1. monoclinic hafnium(IV) oxide, Sr_{Hf}-Nb_{Hf} associate, charge -1, atom: Nb with 7 O at 1.87 to 2.29 Å, part of the defect: r²SCAN ΔSCF (remark: such values missed their lab check, which had only other elements) Nb 3d binding energy minus that of niobium substituting for hafnium in charge state +1 -0.65 eV, initial-state component of the Nb 3d XPS chemical shift, referenced to niobium substituting for hafnium in the +1 charge state -0.70 eV, core-hole screening contribution to the Nb 3d binding-energy shift with respect to substitutional Nb_Hf with charge +1 0.05 eV